Simulation summary

Compound & Symmetry & Case & Method & Remark & Result \\
\hline
adsorbate-free Re(0001) surface & - & ordered monolayer of the thiol C12H26S (R-SH → RS* + ½ H2, R = dodecyl), molecules packed at 3.81 per nm², 1 to a cell & rev-vdW-DF2 & this kind of calculation missed its lab check & monolayer thickness (from the uncoated surface's top atom to the molecules', not counting H) 12.2 Å \\
zircon-type hafnium(IV) silicate & - & Mn(Hf) center, charge -1, spin 2, about C2v symmetry, nucleus: Mn with 6 O at 1.97 to 2.22 Å, part of the defect and with the most spin & HSE & transition-metal guests' couplings missed their lab check; the orbital term is left out, and may be large & principal ⁵⁵Mn hyperfine value (smallest in size) -102 MHz; principal ⁵⁵Mn hyperfine value (middle in size) -146 MHz; principal ⁵⁵Mn hyperfine value (largest in size) -218 MHz; core-polarization part of the isotropic ⁵⁵Mn hyperfine coupling -250 MHz \\
titanium disilicide & Cmcm & hafnium diffusion via vacancies, on the Ti site, paired with a V_Ti, axes a < c < b & PBEsol on r2SCAN geometries & not checked against measurements; activation energies built on it missed their lab check & migration barrier (along [001]) 5.73 eV; upper bound on the migration barrier (within the (010) plane) 6.41 eV; top of the highest hop in which the guest moves (above the lowest guest-vacancy pair) 5.40 eV \\
SiO2 on the polar faces of 4H-SiC & - & added C atom (bonded to 4 C at 1.61 to 1.69 Å; 5.8 Å into the 4H-SiC from the interface at the Si face (0001) of 4H-SiC) at C on Si's site (charge 0; 5.8 Å into the 4H-SiC from the interface at the Si face (0001) of 4H-SiC) in a stack & r2SCAN ΔSCF on HSE06 geometries & atoms' shifts narrowly missed their lab check; one small model of the interface & core-level C 1s binding-energy shift (relative to the mean line inside the 4H-SiC without the defect) 3.27 eV \\